Simulation summary

compound & symmetry & functional & result \\
\hline
GaAlI4 & Pnna & HSE06 & calculated min. direct gap 4.08 eV; density ρ 3.51 g/cm3; signed distance to the hull of all other phases (positive above) 11 meV atom⁻¹ \\
Mn$_2$V$_3$O$_8$ & #12 & HSE06 & calculated min. direct gap 2.02 eV \\
Ag$_2$HgGeTeSe$_3$ & #1 & r²SCANh & calculated min. direct gap 0.81 eV; density ρ 6.38 g/cm3; signed distance to the hull of all other phases (positive above) 18 meV atom⁻¹ \\
CsVO$_3$ & #57 & HSE06 & calculated min. direct gap 4.73 eV \\